Calculated properties

Pt2V2S3Se5 [Cm], S-site Cl (site 2 of 3), 1 out of 6
functional: r²SCAN+rVV10
total spin magnetic moment of the cell: 5 Bohr magnetons
maximum local spin moment: 1.877 Bohr magnetons

PdNa2Cl6, neutral antisite Na on the Pd sublattice in a sheet, periodic cell with 36 atoms
functional: HSEsol
electron affinity χ: 7.97 eV

SnNiSb(110) surface [Pmn2_1], slab thickness = 8.7 Å
functional: r²SCAN+rVV10
work function: 4.54 eV

Sn2La6NO [Fm-3m]
functional: r²SCAN
a: 10.16 Å

Sn2In2AuSb [R-3m]
functional: r²SCAN+SOC
density of states within about 0.2 eV of the Fermi energy: 0.380 states/eV per atom

Zn6MgO7 [I-4m2], Zn-site Fe (site 3 of 3), 16.7% Fe doping
functional: HSE
remark: doubtful: the moment doesn't fit the electron count, so bands are partly filled on this k-mesh
calculated largest gap near EF: 0.426 eV
calculated electronic gap between occupied and empty levels: 0.000 eV
total spin magnetic moment of the cell: 4.169 Bohr magnetons
maximum local spin moment: 3.783 Bohr magnetons

Al2VTi(100) surface [I4/mmm], slab thickness = 7.7 Å
functional: r²SCAN+D3(BJ)-ATM
work function: 4.24 eV

MnSrF6(11-20) surface [R-3m], slab thickness = 7.1 Å
functional: GGA-PBEsol
E_vac − E_VBM: 8.20 eV

PdNiY2As2 [Pmc2_1]
functional: r²SCAN
a: 4.148 Å
length of lattice vector b: 7.234 Å
c lattice constant: 7.649 Å
density: 7.131 g/cm3
mean nearest-neighbour (NN) spacing: 2.575 Å
average bond length from Ni to its 3 closest atoms: 2.329 Å

Pt4SSe5Te2 [Pm], neutral Te monovacancy (site 2 of 2), periodic cell with 24 atoms
functional: r²SCAN+rVV10
density of states within about 0.4 eV of the Fermi energy: 0.310 states/eV per atom

BiAuSr(110) surface [F-43m], slab thickness = 5.0 Å
functional: r²SCAN
electron affinity χ: 2.69 eV

BiRuPb2O6(001) surface [P2_1/c], slab thickness = 16.6 Å
functional: GGA-PBEsol
remark: not the ground state
specific surface energy: 0.56 J/m^2

ScSb5Se3Te6 [P1], neutral antisite Sc on the Sb sublattice (site 2 of 5), 30-atom host supercell, chemical potentials taken from the elemental phases
functional: mBEEF
remark: doubtful: it includes the strain energy of another functional's geometry
defect formation enthalpy ΔHf: -3.49 eV

In9Mg2Sr3 [C2/m], In-site Ge (8-fold site), 1 out of 18
functional: SG4
substitution energy: 0.23 eV

In4CuAg [P4/mmm]
functional: SevenNet-l3i5 (machine-learned potential)
second-order elastic constant C44: 9.01 GPa
isotropic Poisson ratio (VRH): 0.410
longitudinal sound velocity vl (polycrystalline): 2.889 km s⁻¹
isotropic aggregate VS: 1.126 km s⁻¹
ΘD (elastic): 132.1 K

InNa3P2O8 [C2/m], P-site Sn, 1 out of 8
functional: mBEEF
total spin magnetic moment of the cell: 1 Bohr magnetons
maximum local spin moment: 0.676 Bohr magnetons